Calculated properties

r2SCAN predicts that delafossite AgScO2 (R-3m) has a ΔH$_{f}$ of -2.50 eV atom⁻¹. r2SCAN+U predicts that CuZnMoO$_{5}$ (C2/m, monoclinic) has a bulk modulus K of 56 GPa. TASK predicts that Ag$_{2}$In$_{2}$Se$_{3}$S (C2, monoclinic) has a calculated TASK lowest direct band gap minus fundamental band gap of 0.00 eV. r2SCAN+rVV10 gives a (10$\bar{1}$)-oriented Zr$_{2}$NiAs surface (P2$_{1}$/m, monoclinic) (ISPIN = 1) a WF of 3.16 eV. G₀W₀@HSE06 (with r2SCAN's spin-orbit coupling added) gives α-zinc pyrovanadate (C2/c, monoclinic) (start: HSE06) a lowest direct QP gap from one-shot GW on HSE06 with spin-orbit interaction included of 5.26 eV and a smallest vertical gap relative to the band gap E$_{g}$, both from HSE06-based G₀W₀ with spin-orbit effects included of 0.10 eV. r2SCAN gives Y$_{4}$Si$_{3}$ (I$\bar{4}$3d, cubic) a bulk modulus K of 73 GPa. r2SCAN predicts that a (130)-oriented BaCuScS$_{3}$ surface (Cmcm, orthorhombic) has a specific surface energy of 0.46 J m-2. r2SCAN predicts that a (101)-oriented NbIrGe surface (Pnma, orthorhombic) has a WF of 4.24 eV. r2SCAN predicts that BiMn2O6 (P-31m) has a ΔH$_{f}$ of -1.74 eV atom⁻¹. r2SCANh gives CuNbO$_{3}$ (C2/m, monoclinic) (remark: without LO-TO splitting) a highest phonon wavenumber at q = 0 (without LO–TO splitting) of 908 cm-1. r2SCAN gives Na$_{2}$CdSnS$_{4}$ (I$\bar{4}$, tetragonal) a ΔH$_{f}$ of -0.95 eV atom⁻¹. r2SCAN+rVV10 gives LiSb4Te7 (P-3m1) a ΔH$_{f}$ of -0.24 eV atom⁻¹.